Within r2SCAN, the (201̄) surface of Sc₅SiSe₅ (space group C2/m) (Sc₂Se₃ termination above Sc₃SiSe₂) is found to have a work function of 3.87 eV.
Within r2SCAN, the (010) surface of Mg3Nb2O8 (space group Cmce) (ending in O over MgNb, from the bulk band edges) is found to have an electron affinity of 3.82 eV.